Simulation summary

We ran r2SCAN+rVV10 on monoclinic HfO2(10-1) with a hexagonal Zr(10-10) overlayer and found that its shortest interatomic distance across the interface is 2.14 Å and its interface dipole (ID) is 0.980 eV. We ran r2SCAN+rVV10 on hexagonal AlN(10-10) with a hexagonal C(0001) overlayer and found that its shortest interatomic distance across the interface is 3.02 Å and its interface dipole (ID) is -0.628 eV. When trigonal SiO2(10-10) with an orthorhombic Mo2C(010) overlayer is calculated with r2SCAN+rVV10, the shortest interatomic distance across the interface is 1.83 Å. We ran r2SCAN+rVV10 on 6H SiC(10-10) with an orthorhombic AlGaN2(010) [wurtzite (10-10)] overlayer and found that its shortest interatomic distance across the interface is 1.75 Å and its interface dipole (ID) is -1.28 eV. We ran r2SCAN+rVV10 on Pm-3m NiAl(110) on P63/mmc InGaO3(11-20) and found that its shortest interatomic distance across the interface is 1.79 Å and its interface dipole (ID) is 1.08 eV. We ran r2SCAN+rVV10 on tetragonal BaSrTi2O6(100) [perovskite (110)] with a bcc Mo(110) overlayer and found that its shortest interatomic distance across the interface is 2.06 Å and its interface dipole (ID) is 0.751 eV. We ran r2SCAN+rVV10 on hexagonal AlN(11-20) with a cubic Laves phase YPt2(110) overlayer and found that its shortest interatomic distance across the interface is 2.22 Å and its interface dipole (ID) is 0.0262 eV. When orthorhombic V2MoO8(010) with a tetragonal ZrO2(100) overlayer is calculated with r2SCAN+rVV10, the shortest interatomic distance across the interface is 2.00 Å and the interface dipole (ID) is -1.27 eV. We ran r2SCAN+rVV10 on tetragonal ZrO2(001) with a hexagonal Ru(10-11) overlayer, coincidence cell 2 and found that its shortest interatomic distance across the interface is 2.00 Å and its interface dipole (ID) is 0.400 eV.